DFT results

(110)-oriented AgGaPd2 surface in P4/mmm, No. 123, thickness t = 4.1 Å; DFT-PBEsol (remark: doubtful); density of states within about 0.2 eV of the Fermi level: 0.493 states/eV per atom